DFT results

Q: What does r²SCAN+rVV10 give for K(NH3)2Br in C2/c?
A: The formation energy from the elements is -0.7 eV atom⁻¹.

Task: estimate the DFT-r2SCAN result for PuPd in Pnma.
Answer: optical absorption per unit volume of a small spherical particle in water between 400 and 700 nm 18 μm²/μm³ and optical absorption per unit volume of a small spherical particle in water between 700 and 1350 nm 5.3 μm²/μm³

Task: estimate the r²SCAN+U result for KRa2Cr2F11 in I4/mmm.
Answer: abs(m_spin) on Cr (SOC) 2.37 μ_B

Q: What does DFT-r2SCAN give for Ag3P2O7 in Imma?
A: The E_hull is 0.0 meV/atom, the E_coh is 4.44 eV atom⁻¹ and the crystal density is 4.85 g cm⁻³.

Task: estimate the r²SCAN + SOC result for PZT 50/50 in R3m.
Answer: valence-band spin-splitting energy 11 meV, valence-band linear Rashba/Dresselhaus spin-splitting coefficient 0.36 eV Å and SOC-induced conduction-band spin splitting 0.00 meV

Q: What does DFT-r2SCAN give for Hf6CuGa2 in P-62m (remark: metallic, and in good metals electrons carry most of the heat)?
A: The K/μ is 1.78, the longitudinal wave velocity is 4.29 km s⁻¹, the transverse sound velocity is 2.43 km s⁻¹, the Debye sound velocity v_D is 2.71 km s⁻¹, the T_Debye is 300 K and the minimum lattice thermal conductivity is 0.71 W/(m·K).

Task: estimate the DFT-r2SCAN result for Gd2(CN2)3 in R-3c.
Answer: C–N nearest-neighbor distance 1.22 Å and Gd–N nearest-neighbor distance 2.37 Å

Task: estimate the DFT-r2SCAN result for ZrTa3Fe8 in R3m.
Answer: total magnetic moment per atom 1.3 μ_B/atom

Task: estimate the r²SCAN+U+rVV10 result for GdCrCl6 in C2.
Answer: m_h* at 12° from [101] 1.9 m0, m_h* at 10° from [10−1] 3.8 m0 and hole eff. mass (b direction) 35 m0

Task: estimate the DFT-r2SCAN result for Y3Au4Zn4 in Immm.
Answer: average volume per atom 20 A^3/atom

Q: What does DFT-r2SCAN give for MgHfPt2Bi2 in I-42d (remark: metallic, and in good metals electrons carry most of the heat)?
A: The K/μ is 2.55, the longitudinal wave velocity is 3.65 km s⁻¹, the transverse sound velocity is 1.85 km s⁻¹, the Debye sound velocity v_D is 2.08 km s⁻¹, the T_Debye is 218 K and the minimum lattice thermal conductivity is 0.51 W/(m·K).

Q: What does r²SCAN+rVV10 give for La4P2SeCl in P2/m?
A: The La–P nearest-neighbor distance is 2.90 Å, the La–Se nearest-neighbor distance is 3.09 Å and the La–Cl nearest-neighbor distance is 3.13 Å.